We ran DFT-PBE on InGaO3 (R-3) (+1% biaxial strain in the (0001) plane) and found that its energy difference ΔE with respect to the unstrained lattice is 2.542 meV atom⁻¹ and its half-trace of the in-plane stress tensor (compression negative) is 3.441 GPa. We ran DFT-PBEsol on hexagonal TlGeN2 (P63/mmc, #194) and found that its electronic DOS in a window of about ±0.2 eV centered on the Fermi energy is 0.330 states/eV per atom. We ran PET-OMAD-S (machine-learned potential) on monoclinic Ti3N2O3 (Cm, #8) (-0.5% biaxial strain in the (010) plane) and found that its average volume per atom is 11.2 A^3/atom. When monoclinic Pb2Sb2Te5 (Cm, #8) is calculated with r2SCAN+rVV10 (remark: doubtful: it includes the strain energy of another functional's geometry), the formation energy is -0.22 eV atom⁻¹. We ran WC on monoclinic ordered Sn0.5Ge0.5O2 (P2/c, #13) (-2% biaxial strain in the (001) plane) and found that its average volume per atom is 10.5 A^3/atom. When tetragonal HfZr2NbO8 (P-4m2, #115) (+1.5% biaxial strain in the (001) plane) is calculated with DFT-PBE, the lattice constant a is 3.654 angstrom, the length of lattice vector c is 10.36 angstrom, the crystallographic density Dx is 6.984 g cm⁻³, the average distance from each atom to its closest neighbor is 2.080 angstrom, the shortest Zr–X distance (X in the first shell) is 2.089 angstrom and the longest Zr bond length in the first coordination shell is 2.091 angstrom. We ran DFT-PBE on monoclinic Sr2PbSnO6 (C2/m, #12) and found that its me* is 0.43 m0. When tetragonal ordered HfSn0.5Si0.5O4 (I-4m2, #119) (+4.5% biaxial strain in the (100) plane) is calculated with r2SCAN+D3(BJ)-ATM, the average volume per atom is 12.6 A^3/atom.